Simulation summary

| crystal | space group | method | ΔE_f [eV/atom] | measured |
|---|---|---|---|---|
| Ca5VP4 | P-1 | r²SCAN | -1.17 | - |
| NiTe3O8 | Ia-3 | HSE06+D3 | -0.84 | - |
| monoclinic InSe | - | r2SCAN+rVV10 | -0.64 | InSe (phase not stated): formation enthalpy -120 kJ/mol |
| GdNbSiN4 | Cmcm | r²SCAN | -1.25 | - |